1. hexagonal Li₄Co₂Si₃ in P6̄2m: r²SCAN+rVV10 largest atomic magnetic moment 0.79 μ_B, magnetization 0.00 T, abs((N_↑ − N_↓)/(N_↑ + N_↓)) at EF 0.00 %, energy of the lowest non-ferromagnetic order relative to the ferromagnetic state -17 meV per magnetic atom